Computed values

With r2SCAN+U, we obtain for CaMnBr4 (Fdd2) a ΔHf of -1.75 eV/atom.
Calculations on PbBi4Te7 (P-3m1) with r2SCAN+rVV10 yield a volume of 34.9 Å³ per atom.
With r2SCAN0, we obtain for magnesium hexafluorozirconate (MgZrF6) (P312) a computed smallest valence-to-conduction band separation at the same k-point of 10.65 eV, a volumetric mass density of 3.65 g/cm3 and a ΔE vs. competing phases of 23 meV/atom.
Calculations on (SBr3)(SO3Br) (P-1) with r2SCAN+D4 yield a ΔHf of -0.52 eV/atom.